First-principles data

DFT (PBE) predicts that Sc2AlN3 (Immm) (remark: doubtful) has an electron effective mass of 0.32 m0.
RPBE gives rhombohedral BiAlO3 (R3c) an electron effective mass of 0.41 m0.
DFT (PBEsol) predicts that Mg3O2S (P-3m1) has an electron effective mass of 0.28 m0.
r2SCAN meta-GGA gives cubic lanthanum aluminium oxide an electron effective mass of 0.53 m0.
DFT (PBEsol) gives CsLuSeS (P2_1/m) (2:2 superlattice) (remark: doubtful) an electron effective mass of 0.42 m0.
DFT-LDA predicts that ordered In0.5Ga0.25Al0.25P (Pmm2) has an electron effective mass of 0.13 m0.
DFT (PBEsol) gives MgCdTe2 (P-4m2) an electron effective mass of 0.12 m0.
DFT-LDA predicts that BaSrHfSnO6 (F-43m) (1:1 superlattice) has an electron effective mass of 0.35 m0.
DFT (PBE) gives Sc2TaNbO8 (Pmmm) (1 + 1 superlattice) an electron effective mass of 0.94 m0.
DFT (PBEsol) gives LiTaS3 (R3c) (remark: doubtful) an electron effective mass of 0.26 m0.
r2SCAN meta-GGA gives BaSrTi2O6 (P4/mmm) (2 + 2 superlattice) an electron effective mass of 0.63 m0.
GLLB-SC gives tungsten(IV) sulfide (WS2) (P6_3/mmc) an electron effective mass of 0.52 m0.
DFT (PBE) gives strontium titanium trioxide (SrTiO3) (P4mm) an electron effective mass of 0.61 m0. Experiment gives SrTiO3 (phase not stated) an electron mass of 4.9 m_e (5.3e+20 carriers per cm³, 4.2 K, density-of-states, all ellipsoids, n-type hydrogen-reduced, magnetic susceptibility).
DFT (PBEsol) gives HfZrO4 (P-4m2) an electron effective mass of 0.80 m0.
AM05 gives ordered Hf0.5Ti0.5SiO4 (Cmmm) (2:2 superlattice) an electron effective mass of 0.84 m0.
DFT (PBE) gives Sc2InN3 (Immm) an electron effective mass of 0.43 m0.
r2SCAN meta-GGA gives ordered Ge0.5Sn0.5O2 (P2_1/m) an electron effective mass of 0.25 m0.
PBE+D3 predicts that CaCdCl4 (C2/m) has an electron effective mass of 0.47 m0.
rev-vdW-DF2 predicts that PdBrCl (Cc) (1:1 superlattice) has an electron effective mass of 0.65 m0.
DFT (PBE) gives ordered YSc0.5In0.5N2 (R-3m) (1:1 superlattice) an electron effective mass of 0.39 m0.
GLLB-SC gives ordered Ga0.5Al0.5As0.5P0.5 (Pmm2) (1:1 superlattice) an electron effective mass of 0.33 m0.
DFT (PBEsol) gives ordered ThNBr0.5Cl0.5 (P2_1/m) (2:2 superlattice) an electron effective mass of 0.64 m0.
r2SCAN meta-GGA gives In2Ga4AsPSb4 (P3m1) (1 + 1 superlattice) (remark: doubtful: the gap is so narrow that the bands may be inverted) an electron effective mass of 0.03 m0.
DFT (PBEsol) gives AlInGa2As4 (P-4m2) (2 + 2 superlattice) an electron effective mass of 0.03 m0.
DFT (PBEsol) predicts that Zn3SSe2 (I-4m2) has an electron effective mass of 0.11 m0.
DFT (PBE) gives YLuO3 (P-3m1) (4:4 superlattice) (remark: doubtful) an electron effective mass of 1.01 m0.
r2SCAN+D3(BJ) predicts that CsAgO (Cmcm) has an electron effective mass of 0.95 m0.
RPBE+D3(BJ) gives aluminium antimonide (AlSb) an electron effective mass of 0.17 m0. As measured, it has an electron mass of 0.39 m_e (zincblende).
r2SCAN meta-GGA gives HfSnCl8 (P2) (1:1 superlattice) an electron effective mass of 2.80 m0.
GLLB-SC gives ordered AlP0.5As0.5 (P-4m2) an electron effective mass of 0.31 m0.
r2SCAN meta-GGA predicts that ordered LiTa0.5Nb0.5O3 (R3) (1:1 superlattice) (remark: doubtful) has an electron effective mass of 1.30 m0.
r2SCAN meta-GGA predicts that Ga2AsP (P-4m2) has an electron effective mass of 0.09 m0.